{"compound": "hydroxylated monoclinic ZrO2(-111), with 4.5 bridging OH per nm²", "system": "reaction O-Zr(C5H5)(NMe2)2* + H2O → O-Zr(C5H5)(NMe2)(OH)* + HNMe2 (co-reactant's ligand exchange; following O-H* + ZrCp(NMe2)3 → O-Zr(C5H5)(NMe2)2* + HNMe2; the grafted Zr is bonded to two O of the surface), 1.33 nm² cell", "method": "ωB97M-V//r2SCAN+rVV10", "remark": "not checked against measurements", "adsorption energy of the reactant before it reacts (negative values mean binding) [eV]": -1.14, "reaction energy with both reactants and products at infinite separation [eV]": -1.05, "reaction energy from separated reactants to adsorbed products, before desorption [eV]": -0.22}
{"compound": "H-covered Si(110) surface, apart from the reacting sites", "system": "reaction SiH2Cl2(g) → SiH2Cl* + Cl* (dissociative adsorption) at two top atoms that surface each other across a trough (bare Si and bare Si), periodic surface cell, 1.25 nm²", "method": "r2SCAN+rVV10", "remark": "not checked against measurements", "adsorption energy of the reactant before it reacts (negative values mean binding) [eV]": -0.30, "ΔE_rxn from the separated reactants to the product [eV]": -2.32}
{"compound": "stepped 4H-SiC(0001) surface with bilayer steps, H-terminated except at the reaction site", "system": "reaction SiH4(g) → SiH3* + H* (dissociative adsorption) at two neighbouring atoms of a step's edge (bare C and bare C), periodic surface cell, 2.62 nm²", "method": "rev-vdW-DF2//r2SCAN+rVV10", "remark": "not checked against measurements", "adsorption energy of the reactant before it reacts (negative values mean binding) [eV]": -0.22, "ΔE_rxn from the separated reactants to the product [eV]": -3.86}
{"compound": "pristine β-Si₃N₄(0001)", "system": "etch step *NH + HCl(g) → Cl (on 1 Si) + *NH-H (HCl splitting its H-Cl bond; once the site has reacted with 1 HCl), supercell cross-section 1.50 nm²", "method": "r2SCAN+rVV10", "remark": "not checked against measurements; the surface is metastable, as it has a lower form", "ΔE_ads prior to reaction (< 0 when bound) [eV]": -0.78, "reaction energy ΔEr (product relative to isolated reactants) [eV]": -2.09}
{"compound": "α-cristobalite SiO₂(101) with a surface fluorine density of 4.9 nm⁻²", "system": "etch step (*O)SiF3 + CF4(g) → *OCF3 + SiF4(g) (CF4 breaking the last Si-O back bond; once the site has reacted with 2 HF), supercell cross-section 1.63 nm²", "method": "HSE06-D3(BJ)//r2SCAN+rVV10 with a ωB97M-V cluster correction", "remark": "not checked against measurements", "ΔE_ads prior to reaction (< 0 when bound) [eV]": -0.11, "E_rxn (non-interacting products minus non-interacting reactants) [eV]": 0.03, "reaction energy from separated reactants to adsorbed products [eV]": -0.18, "desorption energy of the gas-phase product [eV]": 0.21}
{"compound": "clean Ge(001)-2×1 at an in-plane strain of −3.0%", "system": "reaction Si2H6(g) → Si2H5* + H* (dissociative adsorption) at the two atoms of one dimer (bare Ge and bare Ge), periodic surface cell, 2.41 nm²", "method": "rev-vdW-DF2//r2SCAN+rVV10", "remark": "not checked against measurements", "adsorption energy of the reactant before it reacts (negative values mean binding) [eV]": -0.39, "ΔE_rxn from the separated reactants to the product [eV]": -1.34}
{"compound": "anatase TiO₂(001) ALD starting surface with 4.7 terminal hydroxyls (OH) per nm²", "system": "reaction O-H* + InMe3 → O-InMe2* + CH4 (first ligand exchange), periodic surface cell, 1.28 nm²", "method": "r2SCAN+rVV10", "remark": "not checked against measurements", "adsorption energy of the reactant before it reacts (negative values mean binding) [eV]": -0.98, "reaction energy from separated reactants to separated products, best site found [eV]": -2.40}
{"compound": "(101̄0) face of GaN with no preadsorbed species", "system": "etch step COF2(g) → COF (on 1 Ga and 1 N) + F (on 1 Ga) (COF2 breaking its C-F bond), supercell cross-section 0.99 nm²", "method": "RPBE//r2SCAN+rVV10", "remark": "not checked against measurements; the path starts from an adduct", "ΔE_ads prior to reaction (< 0 when bound) [eV]": -1.11}